Sr₃Rh₂Cu intermetallic (#167), neutral strontium vacancy, cell size N_atoms = 24 by DFT-r2SCAN → mean radial displacement of the defect's first coordination shell (positive outward) 0.219 Å, largest displacement of a host atom 0.940 Å
nickel gold telluride (NiAuTe₄) (#10), neutral hydrogen in an interstitial position, cell size N_atoms = 24 by HSEsol → density of states N(E) averaged over approximately E_F ± 0.4 eV 0.382 states/eV per atom